ordered Ta0.5Nb0.5C [P4/mmm, No. 123] / SevenNet-0 (machine-learned potential) / minimum optical phonon frequency ω_min at the Γ point (imaginary modes negative) 86.62 cm^-1